Computed values

| Compound | Case | Method | Remark | Result |
|---|---|---|---|---|
| fluorinated (1̄11) surface of monoclinic HfO₂ with 18.3 F atoms per nm² | N atom (bonded to H, N and C) of intact adsorbed benzotriazole, 0.76 nm⁻² coverage | PBEsol ΔSCF on r2SCAN+rVV10 geometries | its lab check passed, but had no case like this; the surface is metastable, as it has a lower form; a bond of the surface opens | binding energy E_b of the nitrogen 1s level with respect to the vacuum level of the surface without adsorbates (calibrated to one measured line) 408.43 eV |
| bare Ta(110) | N atom (in C6H18N3Ti; bonded to 2 C and Ti) of the adsorbed product of the step Ti(NMe2)4 → Ti(NMe2)3* + NMe2*, coverage 0.81 per nm² | RPBE ΔSCF on r2SCAN+rVV10 geometries | its lab check passed, but had no case like this; the product may have lower forms | N 1s binding energy (referenced to the Fermi level, calibrated to one measured line) 398.02 eV |
| bare (101̄0) β-Si₃N₄ | surface N atom (bonded to 3 Si; 2.0 Å below the adsorbate-free surface's top heavy atom; N-Si 1.74 to 1.76 Å) beside intact adsorbed Hf(NMe2)4, 0.76 nm⁻² coverage | PBEsol ΔSCF on r2SCAN+rVV10 geometries | its lab check passed, but had no case like this; at best metastable, as a reacted form is lower; a bond of the surface opens | binding energy E_b of the nitrogen 1s level with respect to the vacuum level of the surface without adsorbates (calibrated to one measured line) 403.13 eV; binding energy offset of the nitrogen 1s photoemission peak from the substrate's own peak -0.53 eV |
| hydroxylated monoclinic ZrO2(-111), with 4.5 bridging OH per nm² | N atom (bonded to 2 C and Si; accepting an H bond from O) of intact adsorbed SiH2(NEt2)2, coverage 0.75 per nm² | PBEsol ΔSCF on r2SCAN+rVV10 geometries | its lab check passed, but had no case like this; a bond of the surface opens | binding energy E_b of the nitrogen 1s level with respect to the vacuum level of the surface without adsorbates (calibrated to one measured line) 403.05 eV |
| clean (101̄0)-oriented AlN surface | surface N atom (bonded to 4 Al; 0.1 Å below the adsorbate-free surface's top heavy atom) beside intact adsorbed Mo(CO)6, 1.08 nm⁻² coverage | HSE06 ΔSCF on r2SCAN+rVV10 geometries | its lab check passed, but had no case like this; a bond of the surface opens | binding energy E_b of the nitrogen 1s level with respect to the vacuum level of the surface without adsorbates (calibrated to one measured line) 401.09 eV; binding energy offset of the nitrogen 1s photoemission peak from the substrate's own peak -0.03 eV |
| α-cristobalite SiO2(101) with 4.9 single silanols per nm² | N atom (in C7H14HfN3; bonded to H, N and Hf; accepting an H bond from O, donating an H bond to O) of the adsorbed product of the step O-Hf(C5H5)(NMe2)2* + N2H4 → O-Hf(C5H5)(NMe2)(NHNH2)* + HNMe2 (earlier: HfCp(NMe2)3 binds at O-H and loses NMe2 as HNMe2), coverage 0.61 per nm² | HSE06 ΔSCF on r2SCAN+rVV10 geometries | its lab check passed, but had no case like this; the product may have lower forms | binding energy E_b of the nitrogen 1s level with respect to the vacuum level of the surface without adsorbates (calibrated to one measured line) 404.62 eV |
| amorphous Al2O3 with 7.2 OH per nm² | N atom (in C8H25N4Zr; bonded to H, 2 C and Zr) of reacted Zr(NMe2)4 (turned into C8H25N4Zr (with H from the slab, on O)), coverage 0.45 per nm² | PBEsol ΔSCF on r2SCAN+rVV10 geometries | its lab check passed, but had no case like this; one small patch, and a learned potential made the glass; the surface is metastable, as it has a lower form; other products may be lower | binding energy E_b of the nitrogen 1s level with respect to the vacuum level of the surface without adsorbates (calibrated to one measured line) 404.44 eV |
| adsorbate-free Pt(111) | N atom (in C6H18N3Ti; bonded to 2 C and Ti, and to Pt of the surface; one of 2 alike) of the adsorbed product of the step Ti(NMe2)4 → Ti(NMe2)3* + NMe2*, 0.94 nm⁻² coverage | r2SCAN ΔSCF on r2SCAN+rVV10 geometries | its lab check passed, but had no case like this; the program warned about the relaxation's electronic state; the product may have lower forms | N 1s binding energy (referenced to the Fermi level, calibrated to one measured line) 398.44 eV |